Computed values

When tetrarooseveltite (bismuth orthoarsenate) is calculated with HSE06, the theoretical lowest direct bandgap is 4.55 eV.
When Cs2TiGe3O9 [P6_3/m] is calculated with HSE06, the theoretical energy band gap is 4.95 eV.
When LiCdSb [P63mc] is calculated with HSE06, the theoretical energy band gap is 0.66 eV.
When CsNa2F3 [Immm] is calculated with r2SCAN, the enthalpy of formation is -2.89 eV per atom.
When a (311) slab of Fe2MoAl [Fm-3m] is calculated with r2SCAN, the work function Φ is 4.06 eV.
We ran r2SCAN on CaAgBi [P6_3mc] and found that its enthalpy of formation is -0.65 eV per atom.
When a (10-17) slab of Fe3CoGa [R-3m] is calculated with r2SCAN, the E_surf is 2.24 J/m^2.
We ran r2SCAN on lithium hexahydroxostannate [P-31m] and found that its density ρ is 3.17 g/cm3, its formation energy with respect to competing phases is 44 meV/atom and its atomization energy per atom is 3.93 eV per atom.
We ran r2SCAN on La4Ni3Sn4 [R3] and found that its magnetic moment is 0.00 μB per atom.
We ran r2SCAN on the (001) surface of FeTa2S6 [Cm] (no spin) and found that its E_surf is 0.04 J/m^2.
When Ag3SbSe2S2 [C2] is calculated with r2SCAN+rVV10, the magnetic moment is 0.00 μB per atom.
We ran G0W0@r2SCAN on barium indium niobate [Fm-3m] and found that its smallest direct energy gap from single-shot GW with r²SCAN orbitals and eigenvalues is 5.53 eV and its lowest direct bandgap relative to the fundamental bandgap (one-shot GW from r2SCAN) is 0.06 eV.
We ran HSE06 on Mg2Cd2Te3Se [C2] and found that its theoretical lowest direct bandgap is 2.32 eV.
When a (20-21) slab of hexagonal iron monogermanide [P6/mmm] is calculated with r2SCAN, the E_surf is 1.38 J/m^2.
We ran r2SCAN on Lu3Co11B4 [P6/mmm] and found that its density ρ is 9.78 g/cm3, its formation energy with respect to competing phases is 31 meV/atom, its atomization energy per atom is 5.30 eV per atom and its DOS at EF is 0.61 per eV per atom.
We ran r2SCAN+D4 on RhSbTe [P2_13] and found that its theoretical energy band gap is 0.53 eV.